r²SCAN+rVV10 gives Al6 As4 S2 Se2 Zn1 (space group #119) a formation energy of -0.81 eV/atom.
r²SCAN predicts that Al4 Ca3 Li4 N8 Sr1 (space group #1) has a formation energy of -1.18 eV/atom.
r²SCAN predicts that Os2 P2 Yb1 (space group #11) has a formation energy of -0.72 eV/atom.
HSE06 gives Co2 Nd2 O8 Sr1 Th1 (space group #123) a formation energy of -2.88 eV/atom.
r²SCAN predicts that Be1 Ca1 Cd1 F4 O4 Se1 (space group #119) has a formation energy of -2.42 eV/atom.
r²SCAN predicts that Be4Ga8Sn4As16H (space group P2) has a formation energy of -0.29 eV/atom.
r²SCAN gives Cu1 Ni4 Zr1 (space group #216) a formation energy of -0.34 eV/atom.
optB86b-vdW predicts that CdI2-type zirconium diselenide has a formation energy of -1.37 eV/atom.
r²SCAN+rVV10 gives Pb3O4 (space group P42/mbc) a formation energy of -1.20 eV/atom. Experimentally, it has a formation enthalpy of -718.4 kJ/mol (298.15 K).
r²SCAN gives Fe2 In1 Ni1 Te3 (space group #12) a formation energy of -0.14 eV/atom.
GGA-PBEsol predicts that Pd16 Se7 (space group #217) has a formation energy of -0.13 eV/atom.
HSE06 gives Zn(OH)F (space group Pnma) a formation energy of -1.73 eV/atom.
r²SCAN gives Ir1 Ru1 Sb2 Te2 (space group #14) a formation energy of -0.35 eV/atom.
r²SCAN gives As1 Co4 Ge3 (space group #6) (no spin) a formation energy of -0.11 eV/atom.
r²SCAN gives Au1 Cu4 Pd1 Sb1 (space group #139) a formation energy of -0.10 eV/atom.
r²SCAN predicts that Hf2 Ir1 Re1 (space group #123) has a formation energy of -0.79 eV/atom.
r²SCAN predicts that Al16 Gd12 La4 O47 (space group #6) has a formation energy of -3.54 eV/atom.
r²SCAN gives Ba2 Hf2 O14 S1 Se1 Sn2 Sr6 (space group #5) a formation energy of -2.94 eV/atom.
HSE06+D3 predicts that As2 Cs4 Mg3 S2 (space group #66) has a formation energy of -0.97 eV/atom.
r²SCAN+rVV10 predicts that B4 Bi2 Hf8 Pb3 Tl3 (space group #25) (no spin) has a formation energy of -0.46 eV/atom.
r²SCAN predicts that B1 La47 Ni15 Sc1 (space group #8) (no spin) has a formation energy of -0.15 eV/atom.
r²SCAN+rVV10 gives Ba3 Ca3 Li8 N12 Si4 (space group #3) a formation energy of -1.10 eV/atom.
r²SCAN+rVV10 predicts that α-quartz silica (space group #154) has a formation energy of -3.06 eV/atom. As measured, it has a formation enthalpy of -910.7 kJ/mol (alpha quartz, single crystal, 298.15 K).
r²SCAN gives Cr3 Mg2 N5 (space group #194) a formation energy of -0.83 eV/atom.